Calculated properties

formula & symmetry & theory & remark & result \\
\hline
Ti₂FeZn₂ & No. 139 & r²SCAN & - & largest local moment 1.88 Bohr magnetons; magnetic polarization J 0.00 T; modulus of the electron spin polarization P(EF) 0.00 %; ferromagnetic stabilization energy relative to the lowest competing magnetic order -22 meV per magnetic atom \\
Hf4B2Te & P63/mmc & r²SCAN & - & largest local moment 0.08 Bohr magnetons; magnetic polarization J 0.00 T; modulus of the electron spin polarization P(EF) 0.00 % \\
BaTaF₆ & No. 148 & r²SCAN & - & largest local moment 0.38 Bohr magnetons; magnetic polarization J 0.00 T; ferromagnetic stabilization energy relative to the lowest competing magnetic order -2 meV per magnetic atom \\
NiCo₄Te₁₀ & No. 58 & r²SCAN & - & largest local moment 1.33 Bohr magnetons; magnetic polarization J 0.21 T; modulus of the electron spin polarization P(EF) 90 %; ferromagnetic stabilization energy relative to the lowest competing magnetic order 12 meV per magnetic atom \\
FeCo₂Si₃ & No. 19 & r²SCAN & the magnetic order is undecided & largest local moment 0.93 Bohr magnetons; magnetic polarization J 0.36 T; modulus of the electron spin polarization P(EF) 97 %; ferromagnetic stabilization energy relative to the lowest competing magnetic order 2 meV per magnetic atom \\
LiCa₇Mg₁₆F₄₈ & No. 5 & r²SCAN & the magnetic order is undecided & largest local moment 0.47 Bohr magnetons; magnetic polarization J 0.01 T; ferromagnetic stabilization energy relative to the lowest competing magnetic order 0.0 meV per magnetic atom \\
SrLa₃V₄O₁₂ & No. 6 & r²SCAN & - & largest local moment 1.29 Bohr magnetons; magnetic polarization J 0.00 T; modulus of the electron spin polarization P(EF) 0.00 %; ferromagnetic stabilization energy relative to the lowest competing magnetic order -19 meV per magnetic atom \\
fresnoite-type Tl₂V₃O₈ & - & r²SCAN+U & the magnetic order is undecided & largest local moment 0.66 Bohr magnetons; magnetic polarization J 0.05 T; ferromagnetic stabilization energy relative to the lowest competing magnetic order 0.0 meV per magnetic atom \\
CoPtH & No. 123 & r²SCAN & - & largest local moment 1.96 Bohr magnetons; magnetic polarization J 0.00 T; modulus of the electron spin polarization P(EF) 0.00 %; ferromagnetic stabilization energy relative to the lowest competing magnetic order -60 meV per magnetic atom \\
Hf6NTe2 & P21 & r²SCAN & the magnetic order is undecided & largest local moment 0.20 Bohr magnetons; magnetic polarization J 0.03 T; modulus of the electron spin polarization P(EF) 11 % \\
Ni₃Al₂Se₆ & No. 164 & r²SCAN+rVV10 & the magnetic order is undecided & largest local moment 1.28 Bohr magnetons; magnetic polarization J 0.11 T \\
Fe₇Co₁₁ & No. 123 & r²SCAN & - & largest local moment 3.02 Bohr magnetons; magnetic polarization J 2.32 T; modulus of the electron spin polarization P(EF) 42 %; ferromagnetic stabilization energy relative to the lowest competing magnetic order 95 meV per magnetic atom \\
MnAg₃Sn₄ & No. 164 & r²SCAN & - & largest local moment 3.84 Bohr magnetons; magnetic polarization J 0.24 T; modulus of the electron spin polarization P(EF) 5 %; ferromagnetic stabilization energy relative to the lowest competing magnetic order 7 meV per magnetic atom \\
KLiFe₂Si₄O₁₂ & No. 12 & r²SCAN+U & - & largest local moment 3.86 Bohr magnetons; magnetic polarization J 0.00 T; ferromagnetic stabilization energy relative to the lowest competing magnetic order -0.6 meV per magnetic atom \\
VWNiPt₃ & No. 25 & r²SCAN & - & largest local moment 1.11 Bohr magnetons; magnetic polarization J 0.00 T; modulus of the electron spin polarization P(EF) 0.00 %; ferromagnetic stabilization energy relative to the lowest competing magnetic order -54 meV per magnetic atom \\
zircon-type yttrium chromate(V) & - & HSE & - & largest local moment 0.77 Bohr magnetons; magnetic polarization J 0.00 T; ferromagnetic stabilization energy relative to the lowest competing magnetic order -3 meV per magnetic atom \\
Ti₄Bi₃O₂ & No. 123 & r²SCAN & - & largest local moment 0.29 Bohr magnetons; magnetic polarization J 0.00 T; modulus of the electron spin polarization P(EF) 0.00 %; ferromagnetic stabilization energy relative to the lowest competing magnetic order -4 meV per magnetic atom \\
Mo4TcAs4 & I4/m & r²SCAN+rVV10 & - & largest local moment 0.74 Bohr magnetons; magnetic polarization J 0.00 T; modulus of the electron spin polarization P(EF) 0.00 %; ferromagnetic stabilization energy relative to the lowest competing magnetic order -35 meV per magnetic atom \\
Ti₂OsO₆ & No. 60 & r²SCAN & - & largest local moment 0.99 Bohr magnetons; magnetic polarization J 0.00 T; ferromagnetic stabilization energy relative to the lowest competing magnetic order -6 meV per magnetic atom \\
Hf₃₁WO₆₄ & No. 111 & r²SCAN & the magnetic order is undecided & largest local moment 0.93 Bohr magnetons; magnetic polarization J 0.02 T \\
Fe₆CoGe & No. 123 & r²SCAN & - & largest local moment 2.79 Bohr magnetons; magnetic polarization J 2.18 T; modulus of the electron spin polarization P(EF) 43 %; ferromagnetic stabilization energy relative to the lowest competing magnetic order 74 meV per magnetic atom \\
Tb₂Sc₂SnSiO & No. 12 & r²SCAN & 4f moments left out; the magnetic order is undecided & largest local moment 0.18 Bohr magnetons; magnetic polarization J 0.12 T; modulus of the electron spin polarization P(EF) 10 %; ferromagnetic stabilization energy relative to the lowest competing magnetic order 4 meV per magnetic atom \\
LiMg₇AlV₆O₁₅ & No. 1 & r²SCAN+U & - & largest local moment 2.17 Bohr magnetons; magnetic polarization J 0.00 T; ferromagnetic stabilization energy relative to the lowest competing magnetic order -209 meV per magnetic atom \\
Fe₂Co₄ZnAl & No. 123 & r²SCAN & - & largest local moment 2.94 Bohr magnetons; magnetic polarization J 1.37 T; modulus of the electron spin polarization P(EF) 48 %; ferromagnetic stabilization energy relative to the lowest competing magnetic order 207 meV per magnetic atom \\